formula	symmetry	system	method	remark	result
VGeSi	Fdd2	+1.5% uniaxial strain along [100]	DFT (r2SCAN)	-	density of states N(E) averaged over approximately EF ± 0.2 eV 0.561 states/eV per atom; elastic strain energy 2.798 meV/atom; axial stress under uniaxial loading (tensile positive) 4.365 GPa
NbSSe	No. 187	-	GFN1-xTB (tight binding)	-	density of states N(E) averaged over approximately EF ± 0.2 eV 1.391 states/eV per atom
SnIn2Te4	-	sheet	DFT (r2SCAN)	-	density of states N(E) averaged over approximately EF ± 0.2 eV 0.221 states/eV per atom
TiV2WN4	Pmm2	+1.6% biaxial strain in the (001) plane	DFT (PBE)	doubtful	density of states N(E) averaged over approximately EF ± 0.2 eV 0.133 states/eV per atom
ScGe₂GaTe₅	No. 156	+2% biaxial strain in the (0001) plane, other dimensions held	rVV10	-	density of states N(E) averaged over approximately EF ± 0.2 eV 0.453 states/eV per atom; elastic strain energy 6.236 meV/atom; average in-plane stress (σxx + σyy)/2 (tensile > 0) 1.618 GPa
Ti2TaVSi4	Pmmm	-1.5% uniaxial strain along [010]	DFT (r2SCAN)	-	density of states N(E) averaged over approximately EF ± 0.2 eV 0.500 states/eV per atom; elastic strain energy 1.512 meV/atom; axial stress under uniaxial loading (tensile positive) -2.224 GPa
TlInSb₂	No. 123	-	DFT (r2SCAN)	-	density of states N(E) averaged over approximately EF ± 0.2 eV 0.423 states/eV per atom; ⟨vF⟩ 8.708 10⁵ m/s
SrPbCuO₃	No. 44	at 5 GPa	DFT (PBEsol)	-	density of states N(E) averaged over approximately EF ± 0.2 eV 0.126 states/eV per atom
rocksalt HfC	-	+0.5% biaxial strain in the (110) plane	MS2	-	density of states N(E) averaged over approximately EF ± 0.2 eV 0.133 states/eV per atom
PtCu₂Ga₂	No. 160	on the lattice of PtCu2Al2	DFT (PBE)	-	density of states N(E) averaged over approximately EF ± 0.2 eV 0.419 states/eV per atom; free-carrier plasma energy averaged over all directions 6.553 eV; ħω_p,ab 7.159 eV; bulk resistivity × MFP, directional mean 9.473 10⁻¹⁶ Ω m²; in-plane ρλ product 7.719 10⁻¹⁶ Ω m²; ρλ along the c-axis 17.36 10⁻¹⁶ Ω m²
ordered W₀.₅Mo₀.₅Ru₃	No. 187	+3% biaxial strain in the (0001) plane, other dimensions held	r2SCAN+SOC	-	density of states N(E) averaged over approximately EF ± 0.2 eV 1.047 states/eV per atom
NiAl₂	No. 164	+1.5% biaxial strain in the (0001) plane	DFT-LDA	-	density of states N(E) averaged over approximately EF ± 0.2 eV 0.428 states/eV per atom